First-principles data

According to r2SCAN meta-GGA, monoclinic La2In3Ge2 [C2/m] has a La 5d orbital occupancy per atom of 2.3, a lanthanum 5d band centre (filled states only, Fermi level at zero) of -2.15 eV, a La 4f orbital occupancy per atom of 0.1, a lanthanum 4f band centre (filled states only, Fermi level at zero) of -1.54 eV, an In 5s orbital occupancy per atom of 1.2 and an indium 5s band centre (filled states only, Fermi level at zero) of -5.11 eV.

According to r2SCAN+rVV10, triclinic C14H18N4O3 [P-1] has a C 2p orbital occupancy per atom of 2.6, a mean energy of the filled carbon 2p states measured from the valence band edge of -5.56 eV, a H 1s orbital occupancy per atom of 0.6, a mean energy of the filled hydrogen 1s states measured from the valence band edge of -5.98 eV, an O 2p orbital occupancy per atom of 4.2 and a mean energy of the filled oxygen 2p states measured from the valence band edge of -4.79 eV.

At the HSE06 hybrid DFT level, monoclinic KV5Te8 [C2/m] shows a calculated bandgap of 0.00 eV.

At the r2SCAN+rVV10 level, tetragonal Ba2CaPd3Bi4 [P-4m2] shows a DOS at the Fermi level (SOC included) of 0.42 per eV per atom.